compound, symmetry, system, theory, remark, result
Ba2CrNbO6, Fm-3m, -1.6% uniaxial strain along [111], r²SCAN+rVV10, not the ground state; doubtful, m_h* (harmonic average over directions) 2.873 m_0
Ba4Si2N4Br2ICl, P1, on the lattice of Ba4C2N4Br2ICl, DFT (PBEsol), doubtful, m_h* (harmonic average over directions) 3.412 m_0
Sc2CF2, P-3m1, -, mTASK, doubtful, m_h* (harmonic average over directions) 1.133 m_0
NaNCO, R3m, -, TASK, -, m_h* (harmonic average over directions) 2.578 m_0
CH3Cl3Sn, Pnma, at 2 GPa, vdW-DF-cx, doubtful, m_h* (harmonic average over directions) 1.317 m_0
alpha-quartz GeO2, P3_121, +1.5% uniaxial strain along [1-100], DFT (PBEsol), doubtful: two programs disagree under PBEsol, m_h* (harmonic average over directions) 5.895 m_0
SbGaO3, Cm, -, LDA (VWN), doubtful, m_h* (harmonic average over directions) 1.487 m_0
Mo2S2SeTe, P3m1, -1% biaxial strain in the (0001) plane, DFT (LDA), -, m_h* (harmonic average over directions) 1.182 m_0
hexagonal Al4SiC4, -, at 4.5 GPa, DFT (r2SCAN), -, m_h* (harmonic average over directions) 1.098 m_0
In2Al3N5, C2/m, -1% biaxial strain in the (001) plane, DFT (r2SCAN), -, m_h* (harmonic average over directions) 0.607 m_0; strain energy 2.799 meV per atom; half-trace of the in-plane stress tensor (compression negative) -4.310 GPa
Mg4ZnS5, R3m, -0.75% uniaxial strain along [11-20], AK13, -, m_h* (harmonic average over directions) 0.912 m_0
YRhH6, R-3m, -, DFT (r2SCAN), -, m_h* (harmonic average over directions) 0.265 m_0
paraelectric thiourea (CH4N2S), -, at 6 GPa, vdW-DF, doubtful, m_h* (harmonic average over directions) 1.034 m_0
Ba3Te2O9, R-3m, -, DFT (r2SCAN), doubtful, m_h* (harmonic average over directions) 1.586 m_0
CaZn2O3, Pmmn, -, vdW-DF3-opt1, doubtful, m_h* (harmonic average over directions) 1.298 m_0
Mg2HgSSe2, Cmc2_1, on the lattice of Cd2HgSSe2, DFT (r2SCAN), -, m_h* (harmonic average over directions) 0.500 m_0